{"formula": "FrTlIBr", "sg": "P2/m", "xc": "mBEEF", "mixing energy relative to FrTlBr₂ and FrTlI₂ in the R3̄m structure [meV per atom]": 13.88}